Computed values

formula	space group	functional	excess enthalpy over a mechanical mixture of P3m1 In2PSb and P3m1 In2AsSb [meV atom⁻¹]
In6As2PSb3	P31m	RPBE+D3	-1.180